At the r2SCAN ΔSCF level, an In atom (with a share of the trapped electrons; neighbours O at 2.18, 2.24, 2.40, 2.44 and 2.44 Å; nearest metal Ga at 2.64 Å; 4.46 Å from the defect) at interstitial H (charge -1; as a hydroxyl; nearest metals Ga at 2.4 Å, Zn at 2.6 Å, Ga at 2.6 Å, In at 2.7 Å and In at 2.9 Å) in amorphous InGaZnO4 (cooled at 3 K/ps) (remark: not checked against measurements; a learned potential made the glass; metals trap two of the electrons, and in HSE06 such forms are almost never as stable as charge +1; includes a lasting rearrangement of the glass; without the cell's charged background, about 0.2 eV higher per unit of positive charge) shows a core-level In 3d binding-energy shift (relative to its element's mean in the defect-free film) of -0.05 eV.